First-principles data

Within DFT-r2SCAN, ordered CaTe0.8S0.2 (space group Immm, No. 71) is found to have a total magnetic moment per atom of 0.00 μB per atom.

A (100)-oriented surface of BaMgCrF7 (space group P21/c, No. 14) was studied in r2SCAN+U, where its surface energy per unit area equals 0.58 J/m2.

Within DFT-r2SCAN, LaCu (space group Pnma, No. 62) is found to have a cell volume per atom of 24.7 Å³ per atom.

Ba4GdCu3O9 (space group Pm-3n) was studied in DFT-r2SCAN (remark: the magnetic order is undecided), where its maximum on-site magnetic moment equals 6.80 μB, its saturation magnetisation μ_0M_s equals 0.31 T, its magnitude of the spin polarization at the Fermi level equals 1 % and its ferromagnetic stabilization energy relative to the lowest competing magnetic order equals 0.0 meV per magnetic atom.

BaTiN2 (space group P4/nmm, No. 129) was studied in DFT-r2SCAN, where its energy released on O2 uptake equals 7.39 eV per molecule and its relative mass taken up as O2 in the first step equals 15.0 %.

Within DFT-r2SCAN, a (10-1)-oriented surface of ordered Ga0.5Al0.5PO4 (space group C2, No. 5) is found to have a surface energy per unit area of 1.03 J/m2.

Within DFT-r2SCAN, the (110) surface of L10 CuAu (space group P4/mmm) is found to have a WF of 4.88 eV.

Within DFT-r2SCAN, TiV3 (space group P4/nmm) is found to have a shear modulus of elasticity of 50 GPa and a Young's modulus (Y) of 131 GPa.

A (101)-oriented surface of BaCaSn (space group Pnma, No. 62) was studied in DFT-r2SCAN, where its surface energy per unit area equals 0.57 J/m2.

A (331)-oriented surface of PtIn2 (space group Fm-3m, No. 225) was studied in DFT-r2SCAN, where its surface energy per unit area equals 0.97 J/m2.

Within DFT-HSE06, CeHfF7 (space group P21, No. 4) is found to have a calculated smallest valence-to-conduction band separation at the same k-point of 4.79 eV.

Within DFT-r2SCAN, ScTi2Co3 (space group P4/mmm, No. 123) (spin-unpolarized) is found to have a density ρ of 6.45 g/cm³, an E_coh per atom of 4.86 eV atom⁻¹ and a DOS(E_F) of 1.003 per eV per atom.

Within DFT-r2SCAN, TiAl3C3 (space group P63/mmc, No. 194) is found to have a total magnetic moment per atom of 0.00 μB per atom.

Ti2VO5 (space group C2/c) was studied in the RPA on the spins' coupling (on r2SCAN+U's orbitals), where its E_AFM − E_FM (RPA) equals -15 meV per magnetic atom and its RPA superexchange coupling across one anion equals -7.6 meV.

Within DFT-r2SCAN, FeIrO4 (space group Cmmm, No. 65) is found to have a density ρ of 8.24 g/cm³, an energy relative to competing phases of 1 meV per atom, an E_coh per atom of 5.05 eV atom⁻¹ and a DOS(E_F) of 0.15 per eV per atom.

Cs2B12I12 (space group R-3, No. 148) was studied in DFT-r2SCAN, where its compression modulus equals 7 GPa.

(NH4)4(CO3)(HCO3)2·H2O (space group Fmm2, No. 42) was studied in DFT-HSE06, where its calculated bandgap energy equals 6.71 eV.

Within AFQMC on cohesion (against r2SCAN+rVV10), MgAs2 (space group I4122) is found to have a cohesive energy correction ΔE_coh from AFQMC of -0.14 eV atom⁻¹.

Within DFT-r2SCAN, V2Al (space group Fmmm, No. 69) (remark: the magnetic order is undecided) is found to have a maximum on-site magnetic moment of 0.52 μB, a saturation magnetisation μ_0M_s of 0.00 T, a magnitude of the spin polarization at the Fermi level of 0.00 % and a ferromagnetic stabilization energy relative to the lowest competing magnetic order of -1 meV per magnetic atom.

Ba3La(CN2)2F5 (space group Cm, No. 8) was studied in DFT-HSE06, where its total magnetic moment per atom equals 0.00 μB per atom.

Within G0W0 with spin-orbit coupling, ScSeS (space group Pnma, No. 62) is found to have a calculated bandgap energy of 2.20 eV.

A (20-1)-oriented surface of C7H4OClF (space group P21/c, No. 14) was studied in r2SCAN+rVV10, where its surface energy per unit area equals 0.13 J/m2.

Ba2Sr(PO4)2 (space group R-3m, No. 166) was studied in diffusion Monte Carlo on cohesion (with LDA's fixed nodes), where its diffusion Monte Carlo cohesive energy equals 5.81 eV atom⁻¹.

Within r2SCAN+U, Co3MnO8 (space group P63mc, No. 186) is found to have a density ρ of 5.22 g/cm³ and an energy relative to competing phases of 153 meV per atom.

A (102)-oriented surface of Y3ZnIn2 (space group P4/mmm, No. 123) was studied in DFT-PBEsol, where its WF equals 3.61 eV.

Within DFT-r2SCAN, B1 chromium nitride is found to have a total magnetic moment per atom of 0.00 μB per atom.

A (10-11)-oriented surface of AlB2-type BaGa2 (space group P6/mmm, No. 191) was studied in r2SCAN+rVV10, where its WF equals 2.98 eV.

NiZnAl4 (space group I41/amd, No. 141) was studied in DFT-r2SCAN, where its shear modulus of elasticity equals 57 GPa and its Young's modulus (Y) equals 144 GPa.

CaCr2Se4 (space group P2/m, No. 10) was studied in DFT-r2SCAN, where its density ρ equals 4.77 g/cm³, its energy relative to competing phases equals 32 meV per atom and its E_coh per atom equals 3.97 eV atom⁻¹.

ZnGaAsS (space group R3m) was studied in DFT-HSE06, where its calculated smallest valence-to-conduction band separation at the same k-point equals 1.98 eV.

HfRhGa (space group P-62m, No. 189) was studied in DFT-r2SCAN, where its E_form equals -0.88 eV atom⁻¹.

Within DFT-r2SCAN, MnCuGa (space group Imma, No. 74) is found to have a calculated bandgap energy of 0.00 eV.